Compound	Space group	System	Theory	Remark	Phonon contribution to the c-axis resistivity at 300 K [μΩ·cm]	Electron-phonon interaction constant lambda	expt.
α-Ca	-	(111) biaxial strain, ε = +1%	PBEsol	doubtful	9.554	0.140	unstrained Ca (Fm-3m): resistivity = 3.45 μΩ cm (298 K)
hexagonal Be	P6₃/mmc	-	r2SCAN	-	3.902	0.168	resistivity = 4.31 μΩ cm (single crystal, along c, 293 K, 99.99 wt% pure), electron–phonon coupling constant = 0.24 (recommended thermodynamic lambda)